At the hybrid DFT (HSE06) level, a Ga atom (bonded to 4 O at 1.85 to 2.00 Å; 1.8 Å from the defect's centre; 0.8 Å into the amorphous Al2O3 from the interface) at an O vacancy with added 2 H (charge +4; 0.7 Å into the amorphous InGa3Zn2O8 from the interface) in a stack of bilayer of a-Al2O3 on top of a-InGa3Zn2O8 (remark: one small model of the interface; includes a wider rearrangement of the stack; the passivant doesn't stay bonded at the defect) shows a ground-state intrinsic atomic orbital (IAO) charge on the gallium atom of 1.16 e. According to hybrid DFT (HSE06), a Ga atom (bonded to 4 N at 1.94 to 1.96 Å; 3.4 Å from the defect's centre; 1.6 Å into the Al0.25Ga0.75N from the interface at the Ga face (0001) of GaN) at interstitial H (charge +1; 2.7 Å into the Al0.25Ga0.75N from the interface at the Ga face (0001) of GaN) in a stack of Al0.25Ga0.75N grown pseudomorphically on GaN(0001) (remark: one small model of the interface; the alloy is an ordered stand-in) has a ground-state intrinsic atomic orbital (IAO) charge on the gallium atom of 0.86 e. According to hybrid DFT (HSE06), a Ga atom (bonded to 6 O at 1.83 to 2.13 Å; 0.7 Å into the β-Ga2O3 from the interface) in a stack of a-SiO2/(010) β-Ga2O3 heterostructure (remark: one small model of the interface) has a ground-state intrinsic atomic orbital (IAO) charge on the gallium atom of 1.15 e. At the hybrid DFT (HSE06) level, a Ga atom (bonded to 4 N at 1.88 to 2.29 Å; 2.0 Å from the defect's centre; 5.8 Å into the GaN from the interface at the N face (000-1) of GaN) at interstitial H (charge +1; 4.7 Å into the GaN from the interface at the Ga face (0001) of GaN) in a stack of SiO2/GaN structure with polar interfaces (remark: one small model of the interface) shows a ground-state intrinsic atomic orbital (IAO) charge on the gallium atom of 0.88 e. According to hybrid DFT (HSE06), a Ga atom (bonded to 4 As at 2.45 Å; 2.1 Å into the GaAs from the interface) in a stack of Al0.25Ga0.75As grown pseudomorphically on GaAs(001) (remark: one small model of the interface; the alloy is an ordered stand-in) has a ground-state intrinsic atomic orbital (IAO) charge on the gallium atom of 0.08 e. According to hybrid DFT (HSE06), a Ga atom (bonded to 4 O at 1.78 to 1.88 Å; 2.3 Å into the amorphous InGaZnO4 from the interface) in a stack of bilayer model 2 of a-SiO2 on top of a-InGaZnO4 (remark: one small model of the interface) has a ground-state intrinsic atomic orbital (IAO) charge on the gallium atom of 1.08 e. According to hybrid DFT (HSE06), a Ga atom (bonded to 4 P at 2.38 to 2.39 Å; 2.1 Å into the In0.5Ga0.5P from the interface) in a stack of In0.5Ga0.5P grown pseudomorphically on GaAs(001) (remark: one small model of the interface; the alloy is an ordered stand-in) has a ground-state intrinsic atomic orbital (IAO) charge on the gallium atom of 0.15 e.